First-principles data

r2SCAN predicts that orthorhombic ZrWGe2Si2 in Amm2, #38 has a theoretical band gap of 0.0 eV.